Compound	Space group	System	Method	Remark	Result
diamond cubic Si	Fd-3m	In on Si's site next to interstitial Ni, net spin 1 μB at charge 0 and 0 μB at charge -1, in a metastable form at charge 0	HSE06	such values missed their lab check	E_rel (q = 0, from the q = -1 geometry) 0.08 eV; S (q = 0, from the q = -1 geometry) 3.1; effective vibrational energy ħΩ of the charge 0 state along the 0/-1 configuration coordinate 27 meV; E_rel (q = -1, from the q = 0 geometry) 0.09 eV; S (q = -1, from the q = 0 geometry) 3.2; effective vibrational energy ħΩ of the charge -1 state along the 0/-1 configuration coordinate 29 meV
monoclinic zirconium oxide	P21/c, No. 14	Tc dopant on a Zr site (Tc(Zr)), overall spin moment 2 μB when the defect charge is -3, 1 μB when it is -4, metastable arrangement when it is -4	r2SCAN	one charge is never the lowest (negative U); the spin is unsure; one charge would lose its carrier to a band; from an extrapolated curve; such values missed their lab check	E_rel (q = -4, from the q = -3 geometry) 1.05 eV; S (q = -4, from the q = -3 geometry) 34
diamond-cubic germanium	-	defect pair of substitutional S and substitutional Sn (S(Ge)–Sn(Ge)), net spin moment: 0 μB for charge +2, 1 μB for charge +1	DD-r²SCAN	such values missed their lab check	E_rel (q = +2, from the q = +1 geometry) 0.04 eV; S (q = +2, from the q = +1 geometry) 2.5; effective vibrational energy ħΩ of the charge +2 state along the +2/+1 configuration coordinate 14 meV; E_rel (q = +1, from the q = +2 geometry) 0.03 eV; S (q = +1, from the q = +2 geometry) 2.3; effective vibrational energy ħΩ of the charge +1 state along the +2/+1 configuration coordinate 14 meV
hexagonal gallium(III) nitride	-	interstitial Ta atom (Ta(i)), overall spin moment 1 μB when the defect charge is +2, 0 μB when it is +1, metastable arrangement when it is +1	DD-r²SCAN	the same atoms are lower as another defect; a lower electronic state was found; such values missed their lab check	E_rel (q = +2, from the q = +1 geometry) 0.62 eV; E_rel (q = +1, from the q = +2 geometry) 0.83 eV